Simulation summary

* C7H8O (P21): r²SCAN+rVV10 m*_DOS (electrons) 3.1 m_0, effective density of states for electrons at T = 300 K 1.4e+20 cm^-3, gap to the next-higher conduction band 0.14 eV, effective hole mass 2.7 m_0, density of states effective mass of holes 11 m_0, effective density of states for holes at T = 300 K 8.7e+20 cm^-3
* KNF6 (R-3m): DFT-r2SCAN m*_DOS (electrons) 1.5 m_0, effective density of states for electrons at T = 300 K 4.6e+19 cm^-3, gap to the next-higher conduction band 3.75 eV, effective hole mass 6.6 m_0, density of states effective mass of holes 16 m_0, effective density of states for holes at T = 300 K 1.6e+21 cm^-3
* ReHgNaO4 (Cmcm, No. 63): r²SCAN+rVV10 m*_DOS (electrons) 3.4 m_0, effective density of states for electrons at T = 300 K 1.6e+20 cm^-3, gap to the next-higher conduction band 0.02 eV, effective hole mass 2.9 m_0, density of states effective mass of holes 5.4 m_0, effective density of states for holes at T = 300 K 3.1e+20 cm^-3
* Nb2Te4O13 (P-1, No. 2): DFT-r2SCAN m*_DOS (electrons) 3.8 m_0, effective density of states for electrons at T = 300 K 1.9e+20 cm^-3, gap to the next-higher conduction band 0.02 eV, effective hole mass 12 m_0, density of states effective mass of holes 7.8 m_0, effective density of states for holes at T = 300 K 5.4e+20 cm^-3
* MnAg2LiCl6 (P1, No. 1): r²SCAN+U m*_DOS (electrons) 6.0 m_0, effective density of states for electrons at T = 300 K 3.7e+20 cm^-3, ΔE to next CB (same spin) 3.83 eV, energy distance to the bottom of the conduction band of opposite spin 3.56 eV, effective hole mass 4.4 m_0, density of states effective mass of holes 6.1 m_0
* CuLaBaTeSe2 (Pnma, No. 62): r²SCAN+rVV10 m*_DOS (electrons) 0.91 m_0, effective density of states for electrons at T = 300 K 2.2e+19 cm^-3, gap to the next-higher conduction band 0.20 eV, effective hole mass 1.3 m_0, density of states effective mass of holes 1.6 m_0, effective density of states for holes at T = 300 K 5.1e+19 cm^-3
* Mo2O5 (molybdenum pentoxide) (Pmmn, No. 59): r²SCAN+U+rVV10 m*_DOS (electrons) 2.4 m_0, effective density of states for electrons at T = 300 K 9.6e+19 cm^-3, ΔE to next CB (same spin) 0.01 eV, effective hole mass 3.0 m_0, density of states effective mass of holes 3.7 m_0, effective density of states for holes at T = 300 K 1.8e+20 cm^-3
* RbIrH2Cl8 (P-1): r²SCAN+rVV10 m*_DOS (electrons) 15 m_0, effective density of states for electrons at T = 300 K 1.4e+21 cm^-3, ΔE to next CB (same spin) 0.00 eV, effective hole mass 6.7 m_0, density of states effective mass of holes 8.5 m_0, effective density of states for holes at T = 300 K 6.2e+20 cm^-3
* AgPO2F2 (C2/c): DFT-r2SCAN m*_DOS (electrons) 0.94 m_0, effective density of states for electrons at T = 300 K 2.3e+19 cm^-3, gap to the next-higher conduction band 0.90 eV, effective hole mass 5.0 m_0, density of states effective mass of holes 7.7 m_0, effective density of states for holes at T = 300 K 5.3e+20 cm^-3
* SbPoCl (P63mc): r²SCAN+rVV10 m*_DOS (electrons) 0.12 m_0, effective density of states for electrons at T = 300 K 1.1e+18 cm^-3, gap to the next-higher conduction band 0.68 eV, effective hole mass 0.30 m_0, density of states effective mass of holes 0.30 m_0, effective density of states for holes at T = 300 K 4.2e+18 cm^-3
* TiSc2Na3S6 (C2/m, No. 12): DFT-r2SCAN m*_DOS (electrons) 2.3 m_0, effective density of states for electrons at T = 300 K 8.5e+19 cm^-3, ΔE to next CB (same spin) 0.07 eV, effective hole mass 30 m_0, density of states effective mass of holes 15 m_0, effective density of states for holes at T = 300 K 1.4e+21 cm^-3
* VNbMnO6 (Cm, No. 8): r²SCAN+U m*_DOS (electrons) 11 m_0, effective density of states for electrons at T = 300 K 9.5e+20 cm^-3, ΔE to next CB (same spin) 0.15 eV, effective hole mass 3.7 m_0, density of states effective mass of holes 4.5 m_0, effective density of states for holes at T = 300 K 2.4e+20 cm^-3